DFT results

| crystal | symmetry | system | theory | remark | result |
|---|---|---|---|---|---|
| polar orthorhombic HfO2 | - | Ag_i diffusion, charge state +1 | hybrid DFT (HSE06) | - | migration barrier (along [0 0 1]) 1.27 eV |
| Si3N4 | P63/m | Zn migration by the interstitial mechanism, β-phase, charge 0 | DFT (r2SCAN) | - | migration barrier (along [0 0 1]) 0.03 eV |
| hexagonal Sr3CoC3N3 | P6_3/m, hexagonal | Sr vacancy (V_Sr) diffusion, ion charge: 2, path: the easiest | HSE06 on a learned potential's paths | - | migration barrier 1.31 eV |
| MgO | Fm-3m | Ti migration by the interstitial mechanism, rock-salt, charge +4 | hybrid DFT (HSE06) | In r2SCAN another form that isn't compact lies up to 0.3 eV below the one that the barrier counts from | migration barrier (in all three dimensions) 2.42 eV |
| monoclinic RuZnO4 | P2/c, monoclinic | Zn_i diffusion, ion charge: 2, path: the easiest | r2SCAN on a learned potential's paths | - | migration barrier 0.55 eV |
| InGaAs2 | - | Au migration by the interstitial mechanism, ordered zinc-blende, charge +1 | hybrid DFT (HSE06) | - | migration barrier (within the (0 0 1) plane) 0.43 eV |
| rutile SnO2 | - | As_i diffusion, charge state +3 | hybrid DFT (HSE06) | r2SCAN's barrier changed by -0.36 eV from the smaller supercell to the larger, so it may not be converged in the cell's size | migration barrier (in all three dimensions) 1.61 eV |
| zinc-blende InP | - | B_i diffusion, charge state +1 | DFT (r2SCAN) | - | migration barrier (in all three dimensions) 0.77 eV |
| GaP | - | F migration by the interstitial mechanism, zinc-blende, charge -1 | hybrid DFT (HSE06) | not checked against measurements | migration barrier (in all three dimensions) 1.09 eV |
| AlAs | F-43m | P migration by the vacancy mechanism, zinc-blende, on As's site, paired with a vacancy of As, charge +1 | hybrid DFT (HSE06) | The lowest form's or the saddle's largest moves, in the smaller cell and then in HSE06, add up to over 0.8 Å, so HSE06's value is less sure | migration barrier (in all three dimensions) 2.60 eV; top of the highest hop in which the guest moves 2.60 eV |
| fcc Ir | - | N_i diffusion | DFT (r2SCAN) | - | migration barrier (in all three dimensions) 2.29 eV |
| zircon-type HfSiO4 | - | F_i diffusion, charge state +1 | RPA+ on HSE06's orbitals | this method missed its lab check | migration barrier (along [1 0 0]) 1.95 eV |
| wurtzite ZnO | - | diffusion of the S_O-V_O complex, charge state 0 | hybrid DFT (HSE06) | In r2SCAN, at the highest saddle, a mostly filled level lies 0.18 eV above the host's conduction edge, so with that method's gap the defect may not hold this charge there; this method missed its lab check | migration barrier (within the (0 0 1) plane) 2.93 eV |
| 3C-SiC | - | Al_i diffusion, charge state +3 | CCSD(T) embedded in RPA+ | this method missed its lab check | migration barrier (in all three dimensions) 3.11 eV |
| orthorhombic Si2N2O | - | S_i diffusion, charge state 0 | hybrid DFT (HSE06) | - | migration barrier (along [0 0 1]) 0.56 eV |
| GaAs | - | Br migration by the interstitial mechanism, zinc-blende, charge -1 | DFT (r2SCAN) | not checked against measurements | migration barrier (in all three dimensions) 0.82 eV |
| In2O3 | Ia-3 | Zr migration by the interstitial mechanism, bixbyite, charge +4 | hybrid DFT (HSE06) | In r2SCAN a form with the displaced host atom further from the guest, or the host further rearranged, lies up to 0.8 eV below the lowest compact form; The lowest form's or the saddle's largest moves, in the smaller cell and then in HSE06, add up to over 0.8 Å, so HSE06's value is less sure | migration barrier (in all three dimensions) 1.58 eV |
| tetragonal SnO | - | diffusion of the S_O-V_O complex, charge state 0 | DFT (r2SCAN) | The lowest form's or the saddle's largest moves, in the smaller cell and then in HSE06, add up to over 0.8 Å, so HSE06's value is less sure | migration barrier (within the (0 0 1) plane) 1.34 eV; top of the highest hop in which the guest moves 0.84 eV; upper bound on the migration barrier (in all three dimensions) 2.77 eV |
| ZrSiO4 | I41/amd | N migration by the vacancy mechanism, zircon-type, on O's site, paired with a vacancy of O, charge +1 | hybrid DFT (HSE06) | In r2SCAN a form with the empty site further from the guest, or the host further rearranged, lies up to 0.5 eV below the lowest compact form; The r2SCAN search in 96 sites also met a path whose top is at only about 1.8 eV | migration barrier (along [1 0 0]) 2.17 eV; top of the highest hop in which the guest moves 2.17 eV |
| BN | - | Co migration by the interstitial mechanism, zinc-blende, charge 0, unpaired electrons: 1 | hybrid DFT (HSE06) | this method missed its lab check | migration barrier (in all three dimensions) 0.86 eV |
| ZnS | - | Br migration by the interstitial mechanism, zinc-blende, charge +1 | RPA+ on r2SCAN's orbitals | this method missed its lab check | migration barrier (in all three dimensions) 0.85 eV |
| rutile TiO2 | - | Ti vacancy (V_Ti) diffusion, charge state -4 | DFT (r2SCAN) | not checked against measurements | migration barrier (one hop, over the shortest distance, 2.95 Å) 1.69 eV |
| wurtzite BeO | - | Mo_i diffusion, charge state +2, unpaired electrons: 2 | hybrid DFT (HSE06) | - | migration barrier (within the (0 0 1) plane) 1.73 eV |
| GeO2 | - | Al migration by the interstitial mechanism, rutile, charge +3 | RPA+ on r2SCAN's orbitals | this method missed its lab check | migration barrier (along [0 0 1]) 0.54 eV |
| Mn5Ga3 | Cmmm | Mn migration by the interstitial mechanism, path: the easiest | r2SCAN on a learned potential's paths | - | migration barrier 0.48 eV |
| diamond-cubic C | - | H_i diffusion, charge state +1 | hybrid DFT (HSE06) | - | migration barrier (in all three dimensions) 0.16 eV |
| zinc-blende ZnSe | - | N_i diffusion, charge state 0, unpaired electrons: 1 | DFT (r2SCAN) | this method missed its lab check | migration barrier (in all three dimensions) 1.25 eV |
| diamond-cubic Ge | - | Cr_i diffusion, charge state +1, unpaired electrons: 5 | DFT (r2SCAN) | - | migration barrier (in all three dimensions) 0.41 eV |
| garnet Al5Y3O12 | - | As_i diffusion, charge state -1 | DFT (r2SCAN) | In r2SCAN a form with the displaced host atom further from the guest, or the host further rearranged, lies up to 0.4 eV below the lowest compact form; The lowest form's or the saddle's largest moves, in the smaller cell and then in HSE06, add up to over 0.8 Å, so HSE06's value is less sure | migration barrier (in all three dimensions) 0.94 eV |
| zinc-blende ZnTe | - | Ar_i diffusion, charge state 0 | DFT (r2SCAN) | this method missed its lab check | migration barrier (in all three dimensions) 0.95 eV |
| corundum Al2O3 | - | interstitial vanadium diffusion, charge state +2, unpaired electrons: 3 | DFT (r2SCAN) | - | migration barrier (along [0 0 1]) 3.46 eV; upper bound on the migration barrier (in all three dimensions) 3.61 eV |
| monoclinic ZrO2 | - | K_i diffusion, charge state +1 | DFT (r2SCAN) | this method missed its lab check | migration barrier (along [0 1 0]) 2.07 eV |